Computed values

Fe₂Dy₂Si₂C in C2/m / DFT-r2SCAN (remark: without LO-TO splitting) / highest optical phonon frequency at Γ 833 cm⁻¹
LiTiO(PO4) in Pnma / DFT-r2SCAN (remark: without LO-TO splitting) / highest optical phonon frequency at Γ 1143 cm⁻¹